{"formula": "cubic cobalt (Co)", "sg": "Fm-3m", "case": "close-packed B-type step (triangular microfacet) on the (111) surface, no reconstruction, monolayer-high, from the (775) vicinal surface with 13.4 Å wide terraces", "xc": "r2SCAN+rVV10 on rescaled PBEsol geometries", "remark": "such dipoles came out smaller than the few measured ones", "step dipole moment per repeat unit (positive when it reduces the work function) [D]": 0.217}